Calculations on the reconstructed (101) surface of α-cristobalite SiO2 with NH2, in which 4.9 NH2 per nm² have been replaced by F (1.63 nm² cell) with r²SCAN+rVV10 (remark: a rebuilt layer, which a real surface needn't reach; the surface is metastable, as it has a lower form) yield a VBM of the upper half of the slab vs. vacuum of -9.18 eV and a LUMO level of the upper half of the slab relative to vacuum of -2.02 eV. Calculations on Si(110), with one H on each top Si atom, after replacing 0.8 H per nm² by I (1.25 nm² cell) with HSE06//r²SCAN+rVV10 (remark: r2SCAN+rVV10 missed its lab check on level shifts) yield a VBM of the upper half of the slab vs. vacuum of -5.23 eV and a LUMO level of the upper half of the slab relative to vacuum of -3.59 eV. With r²SCAN+rVV10, we obtain for AlN(0001) carrying 0.75 F per outermost Al atom, with 6.0 N/nm² each replaced by 3 F (1.00 nm² cell) (remark: a rebuilt layer, which a real surface needn't reach; the polar slab has an unscreened field) a VBM of the upper half of the slab vs. vacuum of -7.52 eV and a LUMO level of the upper half of the slab relative to vacuum of -3.14 eV. Calculations on Ge(100)-(2×1):Cl (one Cl on each dimer atom) with 1.6 Cl per nm² replaced by F (1.28 nm² cell) with HSE06//r²SCAN+rVV10 (remark: r2SCAN+rVV10 missed its lab check on level shifts) yield a VBM of the upper half of the slab vs. vacuum of -6.82 eV and a LUMO level of the upper half of the slab relative to vacuum of -5.10 eV. Calculations on a rearranged form of bare β-Si3N4(0001), after adsorbing 2.7 HF per nm² (1.50 nm² cell) with r²SCAN+rVV10 (remark: a rebuilt layer, which a real surface needn't reach) yield a VBM of the upper half of the slab vs. vacuum of -6.06 eV and a LUMO level of the upper half of the slab relative to vacuum of -1.95 eV. With r²SCAN+rVV10, we obtain for InP(110) + 0.7 O/nm² (adsorbed on the bare surface) (1.47 nm² cell) (remark: this coverage is unstable against its neighbours, or a lower structure was missed; this method missed its lab check on level shifts) a VBM of the upper half of the slab vs. vacuum of -5.56 eV and a LUMO level of the upper half of the slab relative to vacuum of -4.23 eV. Calculations on (-111) surface of hydroxylated monoclinic ZrO2, 4.5 bridging OH groups per nm², following adsorption of 0.8 HCl per nm² (1.33 nm² cell) with r²SCAN+rVV10 (remark: a rebuilt layer, which a real surface needn't reach) yield a VBM of the upper half of the slab vs. vacuum of -6.67 eV and a LUMO level of the upper half of the slab relative to vacuum of -2.38 eV.